DFT results

amorphous Al2O3 with 7.2 OH per nm², reaction O-[C3H9Si]* + Mo(NMe2)4 → O-Mo(NMe2)3* + [C3H9Si]NMe2 (Mo(NMe2)4 = tetrakis(dimethylamido)molybdenum) at a full inhibitor layer of (dimethylamino)trimethylsilane (bound by SiMe3(NMe2) + H* → SiC3H9* + C2H7N; 2.7 per nm²), less one molecule per cell,, 1.11 nm² cell / r2SCAN+rVV10 (remark: an unconfirmed saddle; one patch of a glass that a learned potential made; the slab has a lower form) / reacting Si-N distance at the transition state 2.45 Å / reacting Mo-O distance at the transition state 2.20 Å / reacting Si-O distance at the transition state 1.76 Å / reacting Mo-N distance at the transition state 2.09 Å
amorphous HfO2 with 6.7 OH per nm², reaction O-[C5H13O2Si]* + Hf(NEtMe)4 → O-Hf(NEtMe)3* + [C5H13O2Si]NEtMe* (Hf(NEtMe)4 = tetrakis(ethylmethylamido)hafnium) at a full inhibitor layer of trimethoxy(propyl)silane (bound by Si(nPr)(OMe)3 + H* → SiC5H13O2* + CH4O; 2.5 per nm²), less one molecule per cell,, 1.19 nm² cell / r2SCAN+rVV10 (remark: an unconfirmed saddle; one patch of a glass that a learned potential made) / reacting Si-N distance at the transition state 1.77 Å / reacting Hf-O distance at the transition state 2.00 Å / reacting Si-O distance at the transition state 2.35 Å / reacting Hf-N distance at the transition state 2.97 Å
amorphous SiO$_{2}$ with 4.1 OH per 100 Å² of surface, reaction O-[C4H12NSi]* + Ti(NMe2)4 → O-Ti(NMe2)3* + [C4H12NSi]NMe2 (Ti(NMe2)4 = tetrakis(dimethylamido)titanium) at a full inhibitor layer of bis(dimethylamino)dimethylsilane (bound by SiMe2(NMe2)2 + H* → SiC4H12N* + C2H7N; 2.1 per nm²), supercell area of 1.45 nm² / r2SCAN+rVV10 (remark: an unconfirmed saddle; one patch of a glass that a learned potential made; the slab has a lower form) / reacting Si-N distance at the transition state 2.42 Å / reacting Ti-O distance at the transition state 3.61 Å / reacting Si-O distance at the transition state 1.76 Å / reacting Ti-N distance at the transition state 2.04 Å